Simulation summary

Within r²SCAN molecular dynamics, one impact of a neutral 25 eV Ar atom on Si(111) fully capped with H on top Si sites, 5.2 nm⁻² of which have been exchanged for Cl (normal incidence at 0 K, aimed 0.1 Å off the highest Si, the path missing an H 1.5 Å above the top by 0.10 Å and a top-level Si by 0.10 Å, z measured downward from the host's highest atom, negative above it) (remark: one trajectory, not a mean) is found to have a PE gain (t = 349.8 fs) of 11.24 eV.
One impact of a neutral 25 eV Ar atom on α-quartz SiO2(0001) bearing 9.7 nm⁻² geminal silanols, OH-to-F exchanged at 6.3 nm⁻² (0° incidence (along the surface normal), flight line 0.42 Å from F at the top and 1.70 Å from H 0.1 Å beneath the top, slab temperature 0 K, depth = distance below the highest host atom, negative if above) was studied in r²SCAN molecular dynamics (remark: the total energy wasn't well conserved; one trajectory, not a mean), where its PE gain (t = 1.2 fs) equals -0.01 eV, its PE gain (t = 7.1 fs) equals 0.13 eV, its PE gain (t = 13 fs) equals 1.82 eV, its PE gain (t = 20.4 fs) equals 9.35 eV, its PE gain (t = 34 fs) equals 6.47 eV and its PE gain (t = 50.2 fs) equals 10.52 eV.
One impact of a neutral 25 eV Ar atom on fluorinated m-HfO2(-111) (18.3 F nm⁻²) after 4.6 nm⁻² O → 2 F exchanges (incident at 90° to the surface plane, undeflected path 0.85 Å from F and 1.61 Å from Hf, respectively 2.1 and 2.9 Å beneath the highest host atom, depth positive below that atom, target temperature 0 K) was studied in r²SCAN molecular dynamics (remark: the total energy wasn't well conserved; one trajectory, not a mean), where its PE gain (t = 1.2 fs) equals -0.03 eV, its PE gain (t = 7.1 fs) equals -0.04 eV, its PE gain (t = 13 fs) equals -0.03 eV, its PE gain (t = 18.9 fs) equals 0.16 eV, its PE gain (t = 24.8 fs) equals 1.20 eV and its PE gain (t = 30.9 fs) equals 5.16 eV.
The recoil ejection of Mg from the surface of initially bare MgO(100), then modified (O replaced by 2 F: 5.7 per nm²) (kick along the outward normal to the Mg atom, which has 1 Mg-O and 4 Mg-F bonds to the surface and lies 0.16 Å below the highest atom, 1.41 nm² cell at 0 K, one trajectory after a recoil of 13.44 eV) was studied in r²SCAN molecular dynamics, where its PE gain (t = 53.37 fs) equals 10.43 eV, its PE gain (t = 68.48 fs) equals 10.57 eV and its PE gain (t = 82.92 fs) equals 11.26 eV.
The recoil ejection of Ge from the surface of fluorinated rutile GeO2(110), with 5.6 terminal F and 5.6 bridging F per nm² (Ge launched straight out along the surface normal, E_recoil = 17.16 eV, 4×Ge-O + 2×Ge-F bonds, 1.96 Å under the highest atom, A = 1.07 nm², T = 0 K, one run) was studied in r²SCAN molecular dynamics, where its PE gain (t = 94.39 fs) equals 11.04 eV, its PE gain (t = 111.81 fs) equals 11.28 eV and its PE gain (t = 129.59 fs) equals 11.22 eV.
One impact of a neutral 50 eV Ar atom on β-Si3N4(0001) with 6.0 NH2 and 6.0 NH per nm², after 6.0 exchanges per nm² of NH2 for Cl (incident along the normal, aimed at a point 0.1 Å from the highest Si atom, on a line that passes 1.00 Å from Cl 1.7 Å above the top and 0.10 Å from Si 0.1 Å below the top, slab at 0 K, depths below the host's highest atom, negative above it) was studied in r²SCAN molecular dynamics (remark: one trajectory, not a mean), where its PE gain (t = 0.8 fs) equals -0.01 eV, its PE gain (t = 5 fs) equals 0.09 eV, its PE gain (t = 9.2 fs) equals 1.06 eV, its PE gain (t = 13.4 fs) equals 6.11 eV, its PE gain (t = 18.8 fs) equals 16.18 eV and its PE gain (t = 25.3 fs) equals 7.61 eV.
Within r²SCAN molecular dynamics, one impact of a neutral 5 eV Cl atom on single-layer WS2 (at normal incidence, aiming point 0.1 Å from the highest-lying W atom, impact line 1.77 Å from a top S and 1.80 Å from another top S, slab temperature 0 K, depths taken below the host's highest atom, negative above it) (remark: one trajectory, not a mean) is found to have a PE gain (t = 95.7 fs) of 1.12 eV, a PE gain (t = 113.1 fs) of 1.12 eV, a PE gain (t = 130.5 fs) of 1.46 eV, a PE gain (t = 148.6 fs) of 0.96 eV and a PE gain (t = 190.2 fs) of 1.75 eV.
The recoil ejection of Zn from the surface of adsorbate-free ZnO(10-10) (wurtzite) (Zn held by 3 Zn-O bonds to the surface, 0.34 Å below the outermost atom, knocked at 25° to the outward normal with a random open azimuth, 9.671 eV recoil, single trajectory, 1.34 nm² slab cell, 0 K) was studied in r²SCAN molecular dynamics, where its PE gain (t = 141.49 fs) equals 7.80 eV and its PE gain (t = 180.09 fs) equals 7.19 eV.
One impact of a neutral 50 eV Ar atom on bare Si0.5Ge0.5(100), with buckled dimers (p(2×2)) (incident at 55° from the normal, on a line that passes 1.65 Å from Ge at the top and 1.99 Å from Ge 1.5 Å below the top, slab at 0 K, depths below the host's highest atom, negative above it) was studied in r²SCAN molecular dynamics (remark: one trajectory, not a mean), where its PE gain (t = 26.7 fs) equals 4.18 eV, its PE gain (t = 31.1 fs) equals 2.99 eV, its PE gain (t = 42.9 fs) equals 10.73 eV, its PE gain (t = 50.1 fs) equals 9.95 eV, its PE gain (t = 75.9 fs) equals 9.37 eV and its PE gain (t = 96.2 fs) equals 6.93 eV.
Within r²SCAN molecular dynamics, the recoil ejection of O from the surface of clean Al(111) surface after addition of 3.6 O/nm² (9.299 eV O recoil perpendicular to and away from the surface, outermost site, 3 O–Al surface bonds, cell area 0.83 nm², 0 K, one run) is found to have a PE gain (t = 68.94 fs) of 8.22 eV.
One impact of a neutral 50 eV Ar atom on bare TiN(100) surface (incident at 55° from the normal, on a line that passes 1.00 Å from N at the top and 0.68 Å from Ti 0.2 Å below the top, slab at 0 K, depths below the host's highest atom, negative above it) was studied in r²SCAN molecular dynamics (remark: one trajectory, not a mean), where its PE gain (t = 26 fs) equals 3.32 eV, its PE gain (t = 30.5 fs) equals 8.58 eV, its PE gain (t = 44.7 fs) equals 18.30 eV, its PE gain (t = 59.2 fs) equals 12.73 eV, its PE gain (t = 76.9 fs) equals 15.00 eV and its PE gain (t = 94.6 fs) equals 13.38 eV.
The recoil ejection of O from the surface of bare bixbyite In2O3(111) (PKA: outermost O, 3 O-In bonds to the surface, recoil energy 7.03 eV at polar angle 25° from the outward normal, random unblocked azimuth, 1.78 nm² cell, 0 K, single MD trajectory) was studied in r²SCAN molecular dynamics, where its PE gain (t = 7.05 fs) equals 1.39 eV, its PE gain (t = 14.23 fs) equals 3.51 eV, its PE gain (t = 25.15 fs) equals 4.60 eV, its PE gain (t = 38.99 fs) equals 5.32 eV and its PE gain (t = 58.45 fs) equals 5.58 eV.